Relaxed structures from a DFT study of Al(C2H5)(hfac) adsorbed on Al/Cu-terminated η2-CuAl(001) (axes b < c < a)

They can include metastable forms and reference structures, such as a clean host or a free molecule. Learned potentials proposed many of the starting structures, and made any amorphous part.

A slab (Al73C7Cu66F6H6O2), relaxed in rev-vdW-DF2 with the first 96 atoms held:
160
Lattice="12.7364 0 0 -3.9308 11.6078 0 0 0 30" pbc="T T F"
Al 2.988 1.012 6
Al 9.356 1.012 6
Cu 0.957 2.48 6.026
Cu 7.325 2.48 6.026
Al 1.677 4.881 6
Al 8.045 4.881 6
Cu -0.354 6.35 6.026
Cu 6.015 6.35 6.026
Al 0.367 8.75 6
Al 6.735 8.75 6
Cu -1.664 10.219 6.026
Cu 4.704 10.219 6.026
Al 0.236 0.08 6.053
Al 6.604 0.08 6.053
Al -1.074 3.949 6.053
Al 5.294 3.949 6.053
Al -2.385 7.819 6.053
Al 3.984 7.819 6.053
Cu 3.058 3.192 7.314
Cu 9.426 3.192 7.314
Cu 1.748 7.061 7.314
Cu 8.116 7.061 7.314
Cu 0.438 10.931 7.314
Cu 6.806 10.931 7.314
Cu 5.284 1.789 7.399
Cu 11.652 1.789 7.399
Cu 3.973 5.659 7.399
Cu 10.341 5.659 7.399
Cu 2.663 9.528 7.399
Cu 9.031 9.528 7.399
Al 0.909 2.464 8.638
Al 7.277 2.464 8.638
Al -0.401 6.334 8.638
Al 5.967 6.334 8.638
Al -1.711 10.203 8.638
Al 4.657 10.203 8.638
Al 3.487 1.181 8.86
Al 9.855 1.181 8.86
Al 2.177 5.05 8.86
Al 8.545 5.05 8.86
Al 0.866 8.919 8.86
Al 7.235 8.919 8.86
Al 4.754 3.767 9.083
Al 11.123 3.767 9.083
Al 3.444 7.636 9.083
Al 9.812 7.636 9.083
Al 2.134 11.505 9.083
Al 8.502 11.505 9.083
Cu 1.69 0.572 10.321
Cu 8.059 0.572 10.321
Cu 0.38 4.442 10.321
Cu 6.748 4.442 10.321
Cu -0.93 8.311 10.321
Cu 5.438 8.311 10.321
Cu 2.605 3.039 10.406
Cu 8.974 3.039 10.406
Cu 1.295 6.908 10.406
Cu 7.663 6.908 10.406
Cu -0.015 10.777 10.406
Cu 6.353 10.777 10.406
Al 3.986 1.35 11.72
Al 10.354 1.35 11.72
Al 0.37 2.282 11.668
Al 6.738 2.282 11.668
Cu 4.707 3.75 11.694
Cu 11.075 3.75 11.694
Al 2.676 5.219 11.72
Al 9.044 5.219 11.72
Al -0.941 6.151 11.668
Al 5.427 6.151 11.668
Cu 3.397 7.62 11.694
Cu 9.765 7.62 11.694
Al 1.366 9.088 11.72
Al 7.734 9.088 11.72
Al -2.251 10.02 11.668
Al 4.117 10.02 11.668
Cu 2.086 11.489 11.694
Cu 8.455 11.489 11.694
Cu 1.75 0.593 12.982
Cu 8.119 0.593 12.982
Cu 0.44 4.462 12.982
Cu 6.808 4.462 12.982
Cu -0.87 8.331 12.982
Cu 5.498 8.331 12.982
Cu 2.666 3.059 13.067
Cu 9.034 3.059 13.067
Cu 1.355 6.928 13.067
Cu 7.723 6.928 13.067
Cu 0.045 10.798 13.067
Cu 6.413 10.798 13.067
Al 4.659 3.734 14.305
Al 11.028 3.734 14.305
Al 3.349 7.604 14.305
Al 9.717 7.604 14.305
Al 2.039 11.473 14.305
Al 8.407 11.473 14.305
Al 0.846 2.442 14.544
Al -0.455 6.314 14.542
Al -1.779 10.184 14.549
Al 7.228 2.422 14.559
Al 5.938 6.35 14.585
Al 4.602 10.169 14.555
Al 2.132 5.025 14.719
Al 8.517 5.039 14.722
Al 9.812 1.144 14.752
Al 3.441 1.167 14.781
Al 0.801 8.9 14.775
Al 7.161 8.918 14.788
Cu 6.321 4.286 16.038
Cu 4.128 5.686 16.033
Cu 10.5 5.718 16.037
Cu 11.808 1.83 16.08
Cu 5.428 1.922 16.145
Cu 2.814 9.587 16.079
Cu 9.177 9.558 16.094
Cu 1.228 0.421 16.179
Cu 7.583 0.428 16.174
Cu -0.117 4.27 16.169
Cu 4.963 8.102 16.235
Cu -1.406 8.165 16.178
Al 2.674 7.37 17.128
Al 7.716 11.208 17.137
Cu 9.695 1.115 17.248
Al 10.329 3.499 17.159
Cu 1.989 5.015 17.179
Cu 8.412 4.994 17.196
Al 9.007 7.333 17.175
Al 1.391 11.284 17.171
Cu 3.354 1.191 17.3
Al 1.408 2.647 17.275
Al 0.007 6.485 17.309
Cu 7.047 8.778 17.315
Cu 0.708 8.884 17.29
Al 5.069 10.33 17.323
Al -1.267 10.384 17.316
Al 7.646 2.579 17.451
Al 4.109 3.674 17.528
Al 6.231 6.303 17.557
O 5.955 5.316 19.207
O 7.268 2.842 19.299
C 4.798 4.45 19.433
Al 7.704 4.687 19.45
F 3.608 6.519 19.721
F 6.589 0.108 19.84
C 6.181 2.44 20.051
C 5.069 3.188 20.151
C 3.827 5.282 20.258
F 2.622 4.67 20.386
H 10.661 4.808 20.421
C 6.38 1.13 20.745
H 4.251 2.798 20.761
H 9.972 3.291 21.033
C 10.007 4.38 21.2
C 8.602 5.005 21.163
H 8.655 6.089 21.359
F 5.316 0.778 21.495
F 7.476 1.141 21.542
F 4.285 5.513 21.521
H 7.971 4.582 21.966
H 10.508 4.543 22.167

A slab (Al73C7Cu66F6H6O2), relaxed in rev-vdW-DF2 with the first 96 atoms held:
160
Lattice="12.7364 0 0 -3.9308 11.6078 0 0 0 30" pbc="T T F"
Al 2.988 1.012 6
Al 9.356 1.012 6
Cu 0.957 2.48 6.026
Cu 7.325 2.48 6.026
Al 1.677 4.881 6
Al 8.045 4.881 6
Cu -0.354 6.35 6.026
Cu 6.015 6.35 6.026
Al 0.367 8.75 6
Al 6.735 8.75 6
Cu -1.664 10.219 6.026
Cu 4.704 10.219 6.026
Al 0.236 0.08 6.053
Al 6.604 0.08 6.053
Al -1.074 3.949 6.053
Al 5.294 3.949 6.053
Al -2.385 7.819 6.053
Al 3.984 7.819 6.053
Cu 3.058 3.192 7.314
Cu 9.426 3.192 7.314
Cu 1.748 7.061 7.314
Cu 8.116 7.061 7.314
Cu 0.438 10.931 7.314
Cu 6.806 10.931 7.314
Cu 5.284 1.789 7.399
Cu 11.652 1.789 7.399
Cu 3.973 5.659 7.399
Cu 10.341 5.659 7.399
Cu 2.663 9.528 7.399
Cu 9.031 9.528 7.399
Al 0.909 2.464 8.638
Al 7.277 2.464 8.638
Al -0.401 6.334 8.638
Al 5.967 6.334 8.638
Al -1.711 10.203 8.638
Al 4.657 10.203 8.638
Al 3.487 1.181 8.86
Al 9.855 1.181 8.86
Al 2.177 5.05 8.86
Al 8.545 5.05 8.86
Al 0.866 8.919 8.86
Al 7.235 8.919 8.86
Al 4.754 3.767 9.083
Al 11.123 3.767 9.083
Al 3.444 7.636 9.083
Al 9.812 7.636 9.083
Al 2.134 11.505 9.083
Al 8.502 11.505 9.083
Cu 1.69 0.572 10.321
Cu 8.059 0.572 10.321
Cu 0.38 4.442 10.321
Cu 6.748 4.442 10.321
Cu -0.93 8.311 10.321
Cu 5.438 8.311 10.321
Cu 2.605 3.039 10.406
Cu 8.974 3.039 10.406
Cu 1.295 6.908 10.406
Cu 7.663 6.908 10.406
Cu -0.015 10.777 10.406
Cu 6.353 10.777 10.406
Al 3.986 1.35 11.72
Al 10.354 1.35 11.72
Al 0.37 2.282 11.668
Al 6.738 2.282 11.668
Cu 4.707 3.75 11.694
Cu 11.075 3.75 11.694
Al 2.676 5.219 11.72
Al 9.044 5.219 11.72
Al -0.941 6.151 11.668
Al 5.427 6.151 11.668
Cu 3.397 7.62 11.694
Cu 9.765 7.62 11.694
Al 1.366 9.088 11.72
Al 7.734 9.088 11.72
Al -2.251 10.02 11.668
Al 4.117 10.02 11.668
Cu 2.086 11.489 11.694
Cu 8.455 11.489 11.694
Cu 1.75 0.593 12.982
Cu 8.119 0.593 12.982
Cu 0.44 4.462 12.982
Cu 6.808 4.462 12.982
Cu -0.87 8.331 12.982
Cu 5.498 8.331 12.982
Cu 2.666 3.059 13.067
Cu 9.034 3.059 13.067
Cu 1.355 6.928 13.067
Cu 7.723 6.928 13.067
Cu 0.045 10.798 13.067
Cu 6.413 10.798 13.067
Al 4.659 3.734 14.305
Al 11.028 3.734 14.305
Al 3.349 7.604 14.305
Al 9.717 7.604 14.305
Al 2.039 11.473 14.305
Al 8.407 11.473 14.305
Al 0.846 2.442 14.544
Al -0.455 6.314 14.542
Al -1.779 10.184 14.549
Al 7.228 2.422 14.559
Al 5.938 6.35 14.586
Al 4.602 10.169 14.555
Al 2.132 5.025 14.72
Al 8.517 5.039 14.721
Al 9.812 1.144 14.752
Al 3.441 1.167 14.781
Al 0.801 8.9 14.775
Al 7.161 8.918 14.788
Cu 6.321 4.285 16.038
Cu 4.128 5.686 16.034
Cu 10.5 5.718 16.037
Cu 11.808 1.83 16.08
Cu 5.428 1.922 16.145
Cu 2.814 9.587 16.079
Cu 9.178 9.558 16.094
Cu 1.228 0.421 16.179
Cu 7.584 0.428 16.174
Cu -0.117 4.27 16.169
Cu 4.963 8.101 16.236
Cu -1.405 8.165 16.178
Al 2.674 7.369 17.128
Al 7.717 11.208 17.137
Cu 9.696 1.115 17.248
Al 10.329 3.499 17.158
Cu 1.99 5.014 17.18
Cu 8.412 4.994 17.193
Al 9.008 7.333 17.175
Al 1.391 11.284 17.171
Cu 3.355 1.191 17.3
Al 1.409 2.647 17.275
Al 0.007 6.484 17.309
Cu 7.048 8.778 17.315
Cu 0.708 8.884 17.29
Al 5.07 10.33 17.322
Al -1.267 10.384 17.316
Al 7.647 2.58 17.45
Al 4.111 3.674 17.53
Al 6.231 6.303 17.557
O 5.958 5.315 19.209
O 7.274 2.844 19.299
C 4.802 4.448 19.435
Al 7.709 4.689 19.448
F 3.609 6.516 19.724
F 6.599 0.11 19.843
C 6.188 2.441 20.053
C 5.075 3.187 20.154
C 3.831 5.279 20.261
F 2.627 4.666 20.392
H 10.673 4.903 20.378
C 6.391 1.131 20.748
H 4.258 2.796 20.764
H 10.049 3.354 20.98
C 10.046 4.441 21.161
C 8.619 5.015 21.153
H 8.637 6.098 21.364
F 5.332 0.779 21.503
F 7.491 1.146 21.54
F 4.291 5.512 21.523
H 8.017 4.559 21.96
H 10.556 4.61 22.123

A slab (Al73C7Cu66F6H6O2), relaxed in rev-vdW-DF2 with the first 96 atoms held:
160
Lattice="12.7364 0 0 -3.9308 11.6078 0 0 0 30" pbc="T T F"
Al 2.988 1.012 6
Al 9.356 1.012 6
Cu 0.957 2.48 6.026
Cu 7.325 2.48 6.026
Al 1.677 4.881 6
Al 8.045 4.881 6
Cu -0.354 6.35 6.026
Cu 6.015 6.35 6.026
Al 0.367 8.75 6
Al 6.735 8.75 6
Cu -1.664 10.219 6.026
Cu 4.704 10.219 6.026
Al 0.236 0.08 6.053
Al 6.604 0.08 6.053
Al -1.074 3.949 6.053
Al 5.294 3.949 6.053
Al -2.385 7.819 6.053
Al 3.984 7.819 6.053
Cu 3.058 3.192 7.314
Cu 9.426 3.192 7.314
Cu 1.748 7.061 7.314
Cu 8.116 7.061 7.314
Cu 0.438 10.931 7.314
Cu 6.806 10.931 7.314
Cu 5.284 1.789 7.399
Cu 11.652 1.789 7.399
Cu 3.973 5.659 7.399
Cu 10.341 5.659 7.399
Cu 2.663 9.528 7.399
Cu 9.031 9.528 7.399
Al 0.909 2.464 8.638
Al 7.277 2.464 8.638
Al -0.401 6.334 8.638
Al 5.967 6.334 8.638
Al -1.711 10.203 8.638
Al 4.657 10.203 8.638
Al 3.487 1.181 8.86
Al 9.855 1.181 8.86
Al 2.177 5.05 8.86
Al 8.545 5.05 8.86
Al 0.866 8.919 8.86
Al 7.235 8.919 8.86
Al 4.754 3.767 9.083
Al 11.123 3.767 9.083
Al 3.444 7.636 9.083
Al 9.812 7.636 9.083
Al 2.134 11.505 9.083
Al 8.502 11.505 9.083
Cu 1.69 0.572 10.321
Cu 8.059 0.572 10.321
Cu 0.38 4.442 10.321
Cu 6.748 4.442 10.321
Cu -0.93 8.311 10.321
Cu 5.438 8.311 10.321
Cu 2.605 3.039 10.406
Cu 8.974 3.039 10.406
Cu 1.295 6.908 10.406
Cu 7.663 6.908 10.406
Cu -0.015 10.777 10.406
Cu 6.353 10.777 10.406
Al 3.986 1.35 11.72
Al 10.354 1.35 11.72
Al 0.37 2.282 11.668
Al 6.738 2.282 11.668
Cu 4.707 3.75 11.694
Cu 11.075 3.75 11.694
Al 2.676 5.219 11.72
Al 9.044 5.219 11.72
Al -0.941 6.151 11.668
Al 5.427 6.151 11.668
Cu 3.397 7.62 11.694
Cu 9.765 7.62 11.694
Al 1.366 9.088 11.72
Al 7.734 9.088 11.72
Al -2.251 10.02 11.668
Al 4.117 10.02 11.668
Cu 2.086 11.489 11.694
Cu 8.455 11.489 11.694
Cu 1.75 0.593 12.982
Cu 8.119 0.593 12.982
Cu 0.44 4.462 12.982
Cu 6.808 4.462 12.982
Cu -0.87 8.331 12.982
Cu 5.498 8.331 12.982
Cu 2.666 3.059 13.067
Cu 9.034 3.059 13.067
Cu 1.355 6.928 13.067
Cu 7.723 6.928 13.067
Cu 0.045 10.798 13.067
Cu 6.413 10.798 13.067
Al 4.659 3.734 14.305
Al 11.028 3.734 14.305
Al 3.349 7.604 14.305
Al 9.717 7.604 14.305
Al 2.039 11.473 14.305
Al 8.407 11.473 14.305
Al 0.847 2.444 14.547
Al -0.47 6.312 14.548
Al -1.762 10.176 14.541
Al 7.214 2.454 14.555
Al 5.952 6.303 14.584
Al 4.593 10.206 14.562
Al 2.125 5.041 14.719
Al 7.208 8.912 14.723
Al 3.423 1.162 14.775
Al 9.798 1.181 14.75
Al 8.483 5.006 14.789
Al 0.824 8.897 14.781
Cu 4.11 5.729 16.03
Cu 5.006 8.175 16.039
Cu 9.201 9.578 16.042
Cu 5.44 1.832 16.08
Cu 11.801 1.839 16.077
Cu 10.468 5.73 16.095
Cu 2.861 9.509 16.149
Cu 1.225 0.399 16.177
Cu 7.593 0.393 16.177
Cu -0.125 4.278 16.17
Cu 6.242 4.316 16.233
Cu -1.385 8.142 16.181
Al 3.98 3.507 17.125
Al 10.308 3.522 17.131
Cu 9.687 1.131 17.247
Cu 2.004 4.964 17.179
Al 8.994 7.389 17.182
Cu 7.099 8.882 17.197
Al 1.41 11.224 17.173
Al 7.712 11.231 17.157
Cu 3.34 1.109 17.289
Al 1.328 2.593 17.309
Al 7.68 2.611 17.323
Cu 8.306 5.05 17.316
Al 0.103 6.489 17.281
Cu 0.768 8.828 17.299
Al -1.248 10.324 17.31
Al 2.874 7.314 17.527
Al 5.02 10.33 17.46
Al 6.162 6.514 17.552
O 5.34 7.128 19.194
O 4.889 9.892 19.319
C 3.899 7.108 19.428
Al 6.351 8.693 19.45
F 4.221 4.742 19.715
F 6.607 0.032 19.838
C 3.344 8.273 20.146
C 3.773 9.543 20.059
C 3.641 5.857 20.253
F 2.314 5.604 20.388
H 9.28 8.159 20.42
H 2.451 8.082 20.744
C 3.12 10.7 20.748
H 8.294 6.812 21.018
C 8.549 7.87 21.195
C 7.305 8.772 21.161
H 7.585 9.82 21.366
F 4.151 5.953 21.514
F 2.051 10.326 21.478
F 3.981 11.357 21.561
H 6.601 8.482 21.961
H 9.072 7.92 22.163
